{"compound": "gaseous AlF2Cl⁺", "system": "doublet, cation of: chlorodifluoroaluminium", "method": "ωB97X-D3(BJ)", "Hirshfeld charge on the Al atom [e]": 0.99, "Hirshfeld charge on each F atom [e]": -0.23, "Hirshfeld charge on the Cl atom [e]": 0.46, "Hirshfeld spin population on the Al atom": 0.02, "Hirshfeld spin population on each F atom": 0.01, "Hirshfeld spin population on the Cl atom": 0.95}
{"compound": "gaseous AlHFCl", "system": "name: chlorofluorohydridoaluminium", "method": "ωB97X-D3(BJ)", "Hirshfeld charge on the Al atom [e]": 0.63, "Hirshfeld charge on the H atom [e]": -0.13, "Hirshfeld charge on the F atom [e]": -0.30, "Hirshfeld charge on the Cl atom [e]": -0.20}
{"compound": "gaseous Al(tBu)2", "system": "name: bis(tert-butyl)aluminium", "method": "ωB97X-D3(BJ)", "Hirshfeld charge on the Al atom [e]": 0.34, "Hirshfeld charge on each tert-butyl ligand [e]": -0.17, "Hirshfeld spin population on the Al atom": 0.73, "Hirshfeld spin population on each tert-butyl ligand": 0.14}
{"compound": "gaseous AlOF⁺", "system": "doublet, cation of: fluorooxoaluminium", "method": "ωB97X-D3(BJ)", "Hirshfeld charge on the Al atom [e]": 1.31, "Hirshfeld charge on the O atom [e]": -0.12, "Hirshfeld charge on the F atom [e]": -0.19, "Hirshfeld spin population on the Al atom": 0.07, "Hirshfeld spin population on the O atom": 0.93, "Hirshfeld spin population on the F atom": 0.00}